## tetragonal Ta-Ir-Cu compound TaIr$_{4}$Cu$_{5}$ in P4/mmm
DFT (PBE) results
computed bandgap energy: 0.00 eV